Simulation summary

At the r2SCAN+rVV10 level, Ba₂SnS₄ (P2₁/c, No. 14) (remark: without LO-TO splitting) shows a highest Γ-point phonon frequency of 382 cm⁻¹.